Relaxed structures from a DFT study of Cd on Al's site at the Sb core of the 90° Shockley partial in AlSb (F-43m)

They can include metastable forms and reference structures, such as a clean host or a free molecule. Learned potentials proposed many of the starting structures, and made any amorphous part.

The defect in the dipole's cell (Al287CdSb288, charge -2, net moment 1 μB), relaxed in r2SCAN:
576
Lattice="21.3824 -21.4636 0.0156 23.9224 21.4636 -0.0279 0 0 17.4789" pbc="T T T"
Sb 22.258 -18.34 0.029
Al 24.752 -17.437 0.025
Sb 17.066 -14.751 0.029
Sb 24.638 -14.759 0.015
Al 19.589 -13.858 0.021
Al 27.124 -13.82 0.005
Sb 19.563 -11.172 0.015
Sb 11.949 -11.147 0.012
Al 22.087 -10.284 0.009
Sb 22.123 -7.603 0.008
Al 32.138 -6.752 0.012
Al 9.371 -6.666 0.021
Al 17.092 -6.69 0.003
Al 24.646 -6.705 0.001
Sb 32.2 -4.078 0.006
Sb 9.276 -3.987 0.024
Sb 24.774 -4.025 -0.002
Al 4.178 -3.125 0.026
Al 19.786 -3.127 0
Sb 20.159 -0.465 -0.004
Sb 23.023 3.124 -0.004
Sb 15.638 3.261 -0.008
Al 25.562 4.034 -0.007
Al 18.129 4.082 0
Sb 33.34 6.64 0.03
Sb 18.204 6.737 0.003
Sb 25.69 6.71 -0.001
Al 20.705 7.618 -0.001
Al 28.231 7.593 0.005
Al 35.883 7.609 0.018
Sb 20.726 10.285 0.005
Sb 28.269 10.277 0.003
Al 15.721 11.123 0.021
Al 23.233 11.183 -0.001
Al 30.805 11.17 0.015
Sb 23.191 13.856 0
Sb 30.772 13.858 0
Al 18.185 14.683 -0.008
Al 25.702 14.755 -0.002
Sb 25.588 17.429 -0.004
Al 20.554 18.307 -0.011
Sb 3.806 -0.457 0.114
Al 8.663 0.429 0.068
Al 1.262 0.454 0.059
Al 33.283 3.923 0.08
Sb 15.694 13.778 0.06
Al 34.726 -3.268 0.184
Al 15.096 0.673 0.319
Sb 35.266 -0.663 0.695
Al 12.733 0.661 1.404
Sb 13.322 -3.89 2.022
Sb 37.898 -0.635 1.956
Al 13.261 -6.596 2.121
Sb 31.283 -0.528 2.096
Al 26.465 0.461 2.104
Sb 11.944 3.171 2.059
Al 7.072 4.075 2.145
Al 14.388 4.149 2.149
Al 9.478 7.631 2.12
Sb 18.483 -18.325 2.208
Al 20.992 -17.431 2.211
Sb 20.869 -14.754 2.201
Sb 28.369 -14.727 2.172
Al 15.733 -13.866 2.204
Al 23.38 -13.863 2.196
Sb 15.762 -11.163 2.194
Sb 23.34 -11.187 2.19
Sb 30.83 -11.181 2.164
Al 33.349 -10.359 2.177
Al 18.294 -10.268 2.2
Al 25.848 -10.284 2.189
Al 10.698 -10.228 2.215
Sb 33.338 -7.714 2.179
Sb 18.335 -7.58 2.204
Sb 25.874 -7.613 2.184
Sb 10.706 -7.513 2.204
Al 20.876 -6.7 2.194
Al 28.386 -6.731 2.175
Sb 28.476 -4.058 2.169
Sb 5.497 -4 2.217
Sb 21.007 -4.019 2.198
Al 38.259 -3.277 2.191
Al 30.987 -3.195 2.18
Al 15.966 -3.068 2.162
Al 23.55 -3.113 2.179
Sb 23.903 -0.447 2.165
Al 19.041 0.444 2.217
Al 42.789 0.473 2.18
Sb 4.616 3.113 2.192
Sb 19.296 3.118 2.187
Sb 26.828 3.125 2.166
Cd 37.148 3.872 2.181
Al 21.804 4.028 2.187
Al 29.412 3.987 2.174
Sb 21.927 6.703 2.186
Sb 29.511 6.68 2.181
Sb 37.129 6.702 2.182
Sb 14.455 6.79 2.182
Al 16.967 7.608 2.189
Al 24.444 7.61 2.186
Al 32.074 7.554 2.222
Sb 16.975 10.262 2.202
Sb 24.485 10.288 2.188
Sb 32.096 10.267 2.198
Al 19.471 11.165 2.191
Al 27.009 11.187 2.188
Sb 19.426 13.83 2.194
Sb 26.981 13.869 2.187
Al 21.921 14.738 2.186
Al 29.507 14.78 2.191
Sb 21.8 17.407 2.181
Al 24.286 18.327 2.176
Sb 23.933 20.998 2.189
Al 35.834 -6.857 2.286
Al 8.021 -3.043 2.25
Sb 16.548 -0.449 2.256
Al 5.117 0.458 2.271
Sb 34.421 2.987 2.307
Sb 35.8 -4.211 2.395
Sb 7.717 -0.369 2.422
Al 33.724 0.437 2.569
Sb 12.773 -0.405 3.937
Sb 14.506 -7.515 4.344
Sb 32.081 -4.266 4.344
Al 12.164 -3.002 4.268
Sb 27.58 -0.462 4.328
Sb 41.497 -0.474 4.307
Al 30.093 0.442 4.259
Al 38.916 0.456 4.316
Sb 15.555 3.111 4.313
Al 10.743 4.117 4.269
Sb 10.724 6.772 4.292
Sb 22.26 -18.339 4.393
Al 24.756 -17.438 4.391
Sb 17.06 -14.766 4.375
Sb 24.629 -14.767 4.381
Al 19.584 -13.87 4.382
Al 27.127 -13.871 4.372
Sb 11.952 -11.161 4.406
Sb 19.563 -11.185 4.377
Sb 27.074 -11.204 4.37
Al 22.086 -10.294 4.375
Al 29.578 -10.332 4.354
Al 14.486 -10.227 4.368
Sb 29.569 -7.68 4.36
Sb 22.125 -7.614 4.371
Al 32.09 -6.898 4.364
Al 17.069 -6.657 4.387
Al 24.644 -6.709 4.367
Al 9.453 -6.542 4.396
Sb 39.466 -4.091 4.416
Sb 17.166 -3.968 4.396
Sb 24.767 -4.033 4.36
Sb 9.484 -3.81 4.4
Al 4.145 -3.135 4.389
Al 19.756 -3.107 4.381
Al 27.288 -3.132 4.352
Sb 3.778 -0.465 4.386
Al 15.273 0.424 4.413
Al 1.246 0.455 4.377
Al 22.705 0.454 4.388
Sb 23.039 3.122 4.367
Sb 30.629 3.083 4.401
Sb 38.613 3.086 4.43
Sb 8.25 3.254 4.361
Al 18.056 4.008 4.364
Al 25.578 4.029 4.357
Al 41.107 4.008 4.379
Sb 33.332 6.635 4.43
Sb 18.171 6.682 4.373
Sb 25.707 6.711 4.364
Al 13.218 7.641 4.362
Al 20.676 7.587 4.37
Al 28.249 7.605 4.363
Al 35.884 7.591 4.363
Sb 13.209 10.287 4.367
Sb 20.71 10.259 4.373
Sb 28.296 10.298 4.367
Al 15.729 11.109 4.395
Al 23.216 11.169 4.372
Al 30.836 11.216 4.376
Sb 15.709 13.753 4.434
Sb 23.176 13.844 4.372
Sb 30.841 13.924 4.368
Al 18.178 14.707 4.387
Al 25.685 14.745 4.367
Sb 25.561 17.419 4.363
Al 20.54 18.328 4.361
Sb 20.148 -0.446 4.453
Al 33.254 3.919 4.482
Al 34.508 -3.311 4.565
Al 8.832 0.664 4.703
Sb 33.99 -0.691 5.028
Al 11.19 0.654 5.786
Sb 31.367 -0.686 6.303
Sb 11.919 3.167 6.436
Sb 15.767 -11.161 6.548
Sb 30.829 -11.19 6.538
Al 28.368 -6.765 6.548
Sb 28.432 -4.101 6.543
Sb 13.312 -3.888 6.542
Al 30.948 -3.312 6.52
Sb 37.865 -0.511 6.529
Al 26.45 0.472 6.538
Al 42.757 0.454 6.509
Al 14.41 4.039 6.51
Al 21.793 4.012 6.547
Sb 14.44 6.707 6.53
Al 9.482 7.617 6.493
Al 24.442 7.595 6.548
Sb 26.969 13.85 6.548
Al 29.493 14.754 6.546
Al 24.288 18.336 6.547
Sb 23.946 21.011 6.533
Sb 18.492 -18.335 6.585
Al 20.999 -17.44 6.585
Sb 20.861 -14.762 6.57
Sb 28.364 -14.723 6.572
Al 15.792 -13.856 6.561
Al 23.373 -13.872 6.568
Sb 23.33 -11.195 6.563
Al 18.303 -10.277 6.56
Al 25.838 -10.298 6.552
Al 33.338 -10.336 6.568
Al 10.695 -10.226 6.584
Sb 33.324 -7.692 6.575
Sb 18.344 -7.594 6.554
Sb 25.855 -7.629 6.554
Sb 10.704 -7.515 6.581
Al 35.83 -6.851 6.625
Al 20.883 -6.709 6.556
Al 13.257 -6.597 6.55
Sb 5.469 -4.034 6.562
Sb 21.018 -4.033 6.55
Al 38.193 -3.179 6.584
Al 7.981 -3.066 6.564
Al 23.561 -3.123 6.55
Al 15.924 -3.036 6.603
Sb 23.926 -0.46 6.562
Al 4.895 0.445 6.61
Al 18.828 0.45 6.622
Sb 4.607 3.122 6.564
Sb 19.269 3.108 6.554
Sb 26.803 3.135 6.557
Al 29.365 4.021 6.557
Al 37.307 3.988 6.589
Al 7.074 4.081 6.573
Sb 21.921 6.691 6.552
Sb 29.498 6.705 6.559
Sb 37.189 6.686 6.551
Al 16.944 7.582 6.558
Al 32.057 7.583 6.587
Sb 16.966 10.242 6.579
Sb 24.481 10.274 6.552
Sb 32.088 10.287 6.57
Al 19.464 11.149 6.558
Al 27.005 11.17 6.551
Sb 19.428 13.815 6.563
Al 21.915 14.748 6.554
Sb 21.797 17.423 6.551
Sb 35.783 -4.21 6.689
Sb 7.383 -0.446 6.657
Sb 34.739 3.095 6.656
Sb 16.218 -0.365 6.772
Al 35.388 0.489 6.937
Sb 11.155 -0.432 8.297
Al 11.794 -3.031 8.629
Al 30.362 0.442 8.602
Al 10.755 4.102 8.632
Al 27.119 -13.828 8.744
Sb 27.082 -11.167 8.741
Al 14.497 -10.271 8.739
Al 22.084 -10.287 8.749
Al 29.593 -10.302 8.723
Sb 14.537 -7.573 8.711
Sb 22.122 -7.606 8.748
Sb 29.599 -7.641 8.735
Al 17.091 -6.696 8.742
Al 24.645 -6.706 8.742
Sb 32.145 -4.131 8.744
Sb 17.222 -4.018 8.736
Sb 24.777 -4.025 8.74
Al 19.787 -3.13 8.74
Al 27.306 -3.118 8.729
Sb 20.161 -0.468 8.736
Sb 27.759 -0.458 8.657
Sb 41.607 -0.466 8.721
Al 39.06 0.398 8.737
Al 22.688 0.456 8.723
Sb 8.314 3.119 8.725
Sb 23.021 3.122 8.739
Sb 30.703 3.103 8.702
Sb 15.636 3.262 8.732
Al 25.559 4.032 8.741
Al 41.103 4.019 8.743
Al 18.127 4.083 8.74
Sb 18.204 6.737 8.744
Sb 25.691 6.708 8.74
Sb 10.717 6.755 8.677
Al 13.223 7.602 8.713
Al 20.704 7.618 8.737
Al 28.232 7.593 8.745
Al 35.884 7.562 8.741
Sb 13.215 10.252 8.721
Sb 20.726 10.285 8.743
Sb 28.268 10.276 8.744
Al 23.231 11.186 8.736
Sb 23.188 13.86 8.736
Sb 30.772 13.857 8.741
Al 18.169 14.705 8.74
Al 25.698 14.757 8.734
Sb 25.584 17.432 8.728
Al 20.526 18.324 8.734
Sb 22.264 -18.344 8.768
Al 24.755 -17.44 8.764
Sb 17.066 -14.758 8.756
Sb 24.634 -14.764 8.752
Al 19.593 -13.863 8.758
Sb 11.958 -11.183 8.766
Sb 19.559 -11.177 8.752
Al 32.109 -6.788 8.755
Al 9.37 -6.665 8.766
Sb 39.447 -4.099 8.752
Sb 9.277 -3.987 8.765
Al 4.175 -3.124 8.76
Sb 3.792 -0.458 8.841
Al 1.24 0.447 8.776
Al 8.666 0.43 8.805
Sb 38.583 3.069 8.775
Al 33.324 3.927 8.806
Sb 33.334 6.639 8.769
Al 15.718 11.127 8.762
Al 30.803 11.169 8.756
Sb 15.686 13.782 8.803
Al 34.643 -3.285 8.899
Al 15.095 0.674 9.058
Sb 35.055 -0.7 9.278
Al 12.732 0.663 10.144
Sb 13.321 -3.894 10.761
Al 26.472 0.458 10.844
Sb 11.943 3.172 10.799
Sb 18.492 -18.332 10.945
Al 21.001 -17.43 10.947
Sb 20.873 -14.754 10.94
Sb 28.37 -14.727 10.911
Al 15.755 -13.904 10.946
Al 23.384 -13.863 10.935
Sb 15.748 -11.194 10.934
Sb 23.341 -11.186 10.93
Sb 30.831 -11.181 10.904
Al 33.35 -10.357 10.919
Al 18.287 -10.288 10.94
Al 25.848 -10.283 10.929
Sb 33.339 -7.713 10.92
Sb 18.328 -7.595 10.944
Sb 25.875 -7.611 10.926
Sb 10.707 -7.523 10.943
Al 20.871 -6.708 10.934
Al 28.387 -6.728 10.918
Al 13.26 -6.601 10.86
Sb 28.484 -4.052 10.916
Sb 21.007 -4.026 10.939
Al 30.996 -3.181 10.925
Al 38.243 -3.179 10.947
Al 15.965 -3.071 10.9
Al 23.552 -3.116 10.921
Sb 37.785 -0.565 10.854
Sb 31.313 -0.506 10.872
Sb 23.907 -0.449 10.906
Al 42.798 0.461 10.911
Sb 4.623 3.113 10.927
Sb 19.291 3.116 10.927
Sb 26.839 3.123 10.908
Al 37.204 3.868 10.947
Al 21.799 4.027 10.925
Al 29.427 3.986 10.914
Al 7.078 4.076 10.883
Al 14.387 4.15 10.889
Sb 37.136 6.599 10.929
Sb 21.926 6.702 10.924
Sb 29.512 6.679 10.922
Sb 14.454 6.791 10.922
Al 9.478 7.632 10.86
Al 16.966 7.611 10.929
Al 24.442 7.611 10.924
Sb 16.974 10.265 10.942
Sb 24.483 10.289 10.924
Sb 32.095 10.262 10.94
Al 19.47 11.166 10.927
Al 27.006 11.19 10.925
Sb 19.426 13.831 10.926
Sb 26.98 13.872 10.922
Al 21.918 14.744 10.921
Al 29.505 14.782 10.928
Sb 21.797 17.414 10.912
Al 24.286 18.326 10.91
Sb 23.941 20.997 10.918
Al 10.7 -10.241 10.955
Al 35.826 -6.825 11.022
Sb 5.496 -3.999 10.952
Al 8.019 -3.039 10.987
Sb 16.546 -0.451 10.994
Al 19.038 0.442 10.955
Al 5.113 0.457 10.998
Sb 34.547 3.011 11.042
Al 32.074 7.549 10.966
Sb 35.795 -4.179 11.107
Sb 7.714 -0.367 11.155
Al 33.798 0.418 11.305
Sb 12.772 -0.405 12.675
Al 12.163 -3.002 13.005
Al 39.041 0.44 12.993
Al 30.089 0.452 13.005
Al 10.743 4.119 13.01
Sb 10.725 6.774 13.033
Sb 22.274 -18.339 13.124
Al 24.767 -17.436 13.126
Sb 17.075 -14.761 13.128
Sb 24.633 -14.764 13.12
Al 19.6 -13.865 13.125
Al 27.13 -13.867 13.111
Sb 11.959 -11.192 13.133
Sb 19.565 -11.183 13.119
Sb 27.079 -11.201 13.109
Al 22.089 -10.292 13.115
Al 29.582 -10.327 13.094
Al 14.486 -10.238 13.11
Sb 29.575 -7.674 13.101
Sb 22.127 -7.613 13.112
Sb 14.504 -7.524 13.082
Al 32.096 -6.886 13.103
Al 17.067 -6.662 13.125
Al 24.646 -6.707 13.109
Al 9.45 -6.539 13.129
Sb 32.096 -4.253 13.088
Sb 39.482 -4.091 13.124
Sb 17.164 -3.972 13.134
Sb 24.771 -4.032 13.103
Sb 9.481 -3.808 13.135
Al 4.147 -3.136 13.126
Al 19.754 -3.11 13.119
Al 27.294 -3.132 13.098
Sb 3.789 -0.464 13.12
Sb 27.581 -0.46 13.073
Sb 41.603 -0.459 13.095
Al 1.263 0.455 13.105
Al 22.7 0.454 13.123
Sb 15.553 3.11 13.052
Sb 23.036 3.122 13.103
Sb 30.671 3.085 13.127
Sb 38.59 3.097 13.103
Sb 8.25 3.256 13.102
Al 18.053 4.008 13.103
Al 25.575 4.03 13.089
Al 41.118 4.02 13.1
Sb 18.17 6.682 13.112
Sb 25.706 6.713 13.1
Al 13.219 7.644 13.103
Al 20.676 7.585 13.107
Al 28.247 7.609 13.101
Al 35.885 7.55 13.126
Sb 13.212 10.29 13.108
Sb 20.711 10.257 13.108
Sb 28.293 10.301 13.104
Al 15.729 11.122 13.132
Al 23.216 11.169 13.109
Al 30.832 11.216 13.115
Sb 23.177 13.843 13.105
Sb 30.839 13.925 13.105
Al 18.185 14.711 13.118
Al 25.686 14.745 13.105
Sb 25.565 17.418 13.097
Al 20.555 18.334 13.102
Sb 20.144 -0.448 13.19
Al 15.271 0.424 13.151
Al 33.317 3.905 13.24
Sb 33.331 6.622 13.177
Sb 15.71 13.769 13.165
Al 34.527 -3.301 13.295
Al 8.828 0.665 13.44
Sb 34.055 -0.678 13.813
Al 11.188 0.653 14.524
Sb 31.386 -0.664 15.037
Sb 37.95 -0.52 15.2
Sb 11.917 3.166 15.176
Al 9.484 7.621 15.234
Sb 18.511 -18.331 15.306
Al 21.013 -17.433 15.308
Sb 20.87 -14.755 15.315
Sb 28.366 -14.72 15.313
Al 15.797 -13.853 15.315
Al 23.381 -13.867 15.308
Sb 15.768 -11.158 15.292
Sb 23.336 -11.19 15.303
Sb 30.833 -11.184 15.278
Al 18.305 -10.275 15.303
Al 25.844 -10.292 15.292
Al 33.342 -10.328 15.308
Al 10.693 -10.224 15.307
Sb 33.335 -7.681 15.313
Sb 18.344 -7.593 15.294
Sb 25.864 -7.622 15.294
Sb 10.703 -7.513 15.308
Al 28.378 -6.756 15.288
Al 20.883 -6.708 15.296
Al 13.256 -6.597 15.286
Sb 28.452 -4.093 15.287
Sb 5.468 -4.033 15.302
Sb 21.016 -4.032 15.289
Sb 13.311 -3.888 15.279
Al 30.968 -3.288 15.26
Al 38.231 -3.191 15.294
Al 7.98 -3.066 15.302
Al 23.557 -3.122 15.289
Al 15.922 -3.036 15.341
Sb 23.916 -0.458 15.298
Al 26.435 0.477 15.271
Al 42.854 0.467 15.261
Sb 4.606 3.124 15.305
Sb 19.269 3.108 15.291
Sb 26.804 3.139 15.283
Al 14.409 4.038 15.25
Al 21.792 4.013 15.284
Al 29.368 4.026 15.274
Al 37.329 3.994 15.318
Al 7.074 4.082 15.314
Sb 14.44 6.706 15.269
Sb 21.921 6.692 15.29
Sb 29.496 6.709 15.294
Sb 37.194 6.691 15.314
Al 16.944 7.583 15.296
Al 24.441 7.596 15.286
Al 32.057 7.581 15.336
Sb 16.966 10.244 15.314
Sb 24.48 10.275 15.29
Sb 32.087 10.286 15.304
Al 19.468 11.143 15.294
Al 27.004 11.171 15.291
Sb 19.437 13.807 15.291
Sb 26.969 13.851 15.287
Al 21.925 14.741 15.292
Al 29.492 14.755 15.285
Sb 21.815 17.413 15.283
Al 24.304 18.332 15.288
Sb 24.014 21.01 15.286
Al 35.842 -6.841 15.363
Sb 35.81 -4.194 15.425
Sb 7.383 -0.445 15.397
Al 4.895 0.446 15.352
Al 18.826 0.451 15.359
Sb 34.764 3.083 15.436
Sb 16.217 -0.365 15.509
Al 35.514 0.492 15.713
Sb 11.153 -0.432 17.037
Al 30.331 0.449 17.32
Al 39.175 0.435 17.334
Sb 14.538 -7.563 17.448
Al 11.794 -3.03 17.367
Sb 27.738 -0.457 17.388
Sb 41.68 -0.483 17.447
Sb 38.655 3.05 17.432
Sb 30.669 3.108 17.425
Al 10.753 4.101 17.372
Sb 10.717 6.755 17.416
Sb 27.093 -11.156 17.48
Al 14.496 -10.258 17.481
Al 29.605 -10.284 17.462
Sb 29.624 -7.618 17.473
Sb 39.476 -4.124 17.466
Sb 17.221 -4.013 17.475
Al 27.301 -3.117 17.462
Al 22.684 0.459 17.462
Sb 8.311 3.119 17.466
Al 41.124 4.023 17.457
Al 13.223 7.601 17.452
Sb 13.216 10.251 17.459
